delafossite PrCuO<sub>2</sub>, holes by HSE -> Seebeck coefficient α for a doping density of 1e+18/cm³ at room temperature 760 μV K⁻¹, Seebeck coefficient α for a doping density of 1e+19/cm³ at room temperature 562 μV K⁻¹, Seebeck coefficient α for a doping density of 1e+20/cm³ at room temperature 364 μV K⁻¹, Seebeck coefficient α for a doping density of 1e+21/cm³ at room temperature 171 μV K⁻¹
BeS in P63mc, electrons by HSE06 + spin-orbit coupling -> Seebeck coefficient α for a doping density of 1e+18/cm³ at room temperature -491 μV K⁻¹, Seebeck coefficient α for a doping density of 1e+19/cm³ at room temperature -295 μV K⁻¹, Seebeck coefficient α for a doping density of 1e+20/cm³ at room temperature -111 μV K⁻¹, Seebeck coefficient α for a doping density of 1e+21/cm³ at room temperature -26 μV K⁻¹
Bi<sub>2</sub>Mg<sub>4</sub>O<sub>9</sub> in P-3c1, trigonal, holes by r2SCAN + spin-orbit coupling -> Seebeck coefficient α for a doping density of 1e+21/cm³ at room temperature 195 μV K⁻¹
arsenic selenide in P-1, triclinic, electrons in the conduction band by r2SCAN + spin-orbit coupling -> Seebeck coefficient α for a doping density of 1e+21/cm³ at room temperature -33 μV K⁻¹
Ba<sub>3</sub>SbBO<sub>3</sub> in P6<sub>3</sub>/mmc, hexagonal, electrons in the conduction band by HSE06 + spin-orbit coupling -> Seebeck coefficient α for a doping density of 1e+21/cm³ at room temperature -103 μV K⁻¹
Sr2AuN in Cmcm, holes by r2SCAN + spin-orbit coupling (remark: The undoped crystal's own electrons and holes change the coefficient by 10 μV/K or more up to 10²⁰ per cm³ at 300 K, up to 10²⁰ at 600 K and up to 10²¹ at 900 K, and the second set's often at heavier doping and lower temperature too. Those values, of which some even have their sign reversed, hang on the gap, and on giving electrons and holes the same relaxation time. r2SCAN can close a real gap) -> Seebeck coefficient α for a doping density of 1e+21/cm³ at room temperature 18 μV K⁻¹
C<sub>4</sub>H<sub>2</sub>KN<sub>3</sub>O in P2<sub>1</sub>/c, monoclinic, holes by HSE06 + spin-orbit coupling (remark: The holes are so heavy that they may hop rather than move in bands, which the calculation assumes) -> Seebeck coefficient α for a doping density of 1e+18/cm³ at room temperature 805 μV K⁻¹, Seebeck coefficient α for a doping density of 1e+19/cm³ at room temperature 606 μV K⁻¹, Seebeck coefficient α for a doping density of 1e+20/cm³ at room temperature 407 μV K⁻¹, Seebeck coefficient α for a doping density of 1e+21/cm³ at room temperature 206 μV K⁻¹
TlBe<sub>2</sub>F<sub>5</sub> in C2/c, monoclinic, electrons in the conduction band by r2SCAN + spin-orbit coupling -> Seebeck coefficient α for a doping density of 1e+21/cm³ at room temperature -23 μV K⁻¹